DFT results

At the rev-vdW-DF2 level, GeSiSe3 (P21/c) shows a volume of 26.3 Å3/atom.

According to revTPSS, Mo2GaC MAX phase (P63/mmc) has a volume of 13.1 Å3/atom.

At the r2SCAN+rVV10 level, CuIn2Se4 (No. 82) shows a mass density of 5.61 g/cm^3, an energy above the lowest-energy combination of other phases of 52 meV atom⁻¹, an E_coh per atom of 3.39 eV/atom and a total DOS at the Fermi energy of 0.68 per eV per atom.

According to HSE06, Zn2Sn2SbP3 (C2) has a computed minimum direct energy gap of 1.06 eV and a computed fundamental gap including spin–orbit effects of 0.99 eV.

At the PBEsol level, HgSnBi2 (No. 59) shows a formation energy per atom of 0.04 eV/atom.

At the RPBE level, the (110) face of anti-rutile dititanium nitride shows a DFT (RPBE) adsorption energy for O* of -2.984 eV.

At the r2SCAN+rVV10 level, the (201) face of Nb6FeRh (No. 200) shows an E_vac − E_F of 4.16 eV.

At the r2SCAN, against HSE06's band edges level, Sc-site Mn in Sc11Nb3O24 (No. 1) shows a donor ionization energy ΔE_D from the conduction band edge of 2.55 eV, an acceptor level above the VBM of 3.16 eV and a deepest defect energy level (above the VBM or below the CBM, whichever is closer) of 2.25 eV.

According to r2SCAN, the (11-1) face of Be8Cd8Ge16BiP31 (No. 1) has a surface energy γ of 0.81 J/m².

According to r2SCAN, the (113) face of Sc2CuGa8 (No. 123) has a surface energy γ of 0.80 J/m².

According to r2SCAN, the (101) face of SrPtGe3 (No. 107) has a surface energy γ of 0.89 J/m².

According to r2SCAN+rVV10, Hg12Ga (No. 204) has a mass density of 12.92 g/cm^3, an E_coh per atom of 0.89 eV/atom and a total DOS at the Fermi energy of 0.22 per eV per atom.

At the r2SCANh level, Pb24ZrTi7O40 (P1) shows a magnetic moment per atom of 0.00 μ_B/atom.

At the r2SCAN level, SrCu9Si4 (No. 140) shows a formation energy per atom of -0.24 eV/atom.

According to r2SCAN+rVV10, the (100) face of NiGa3(NO2)4(NO3)16 (No. 1) has a surface energy γ of 0.18 J/m².

At the r2SCAN+U level, Co8SbO4(PO4)3F4 (P1) shows an elastic shear modulus of 42 GPa and an elastic modulus (E) of 113 GPa.

According to r2SCAN, HoNi4Zn8 (No. 139) has a formation energy per atom of -0.31 eV/atom.

According to r2SCAN+U, Fe2Ge3O8 (No. 12) has a mass density of 5.51 g/cm^3 and an energy above the lowest-energy combination of other phases of 36 meV atom⁻¹.

At the HSE06 level, Sr6PbO8 (No. 225) shows a formation energy per atom of -2.42 eV/atom.

At the r2SCAN+rVV10 level, CuSn2As3 (No. 9) shows an elastic shear modulus of 33 GPa and an elastic modulus (E) of 84 GPa.

At the r2SCAN level, Cu6Si (No. 166) shows a formation energy per atom of -0.01 eV/atom.

At the r2SCAN level, CaAsP2 (No. 2) shows a computed band gap E_g of 0.05 eV.

At the r2SCAN level, a neutral N vacancy in YSc2N3 (C2/m) (N-rich) shows an E_form of 2.82 eV.

At the r2SCAN level, the (321) face of A15 V3Pd shows an E_vac − E_F of 3.92 eV.

At the r2SCAN level, Zr5Ga3 (I4/mcm) shows a maximum on-site magnetic moment of 0.39 μB, a magnetisation μ_0M of 0.19 T, an absolute value of the spin polarization at E_F of 24 % and an energetic preference for ferromagnetism over the lowest-lying alternative ordering of 6 meV per magnetic atom.

At the DD-r2SCANH with spin-orbit coupling level, MgBeSn2P4 (No. 82) shows a DD-r2SCANH minimum direct gap minus fundamental gap of 0.08 eV.

At the r2SCAN level, Sr3InO (No. 221) shows a magnetic moment per atom of 0.00 μ_B/atom.

According to r2SCAN, the (100) face of Ti8CN7 (No. 225) has a r2SCAN-calculated energy of nondissociative adsorption of NH3 of -0.70 eV.

At the HSE06 level, MgIn2GeN4 (No. 121) shows a computed minimum direct energy gap of 1.98 eV.

At the r2SCAN level, the (110) face of LaIr4In6 (No. 121) shows a surface energy γ of 1.03 J/m².

At the G₀W₀@r2SCAN (with r2SCAN's spin-orbit coupling added) level, CdIn4P4S (No. 160) shows a smallest direct bandgap in single-shot GW (G₀W₀) with spin–orbit effects of 1.32 eV and a computed G₀W₀+SOC gap difference E_g(direct) − E_g(fundamental) of 0.00 eV.

At the r2SCAN level, the (001) face of Sr2Ti2O5 (No. 123) shows a r2SCAN-calculated energy of nondissociative adsorption of H2 of -0.09 eV.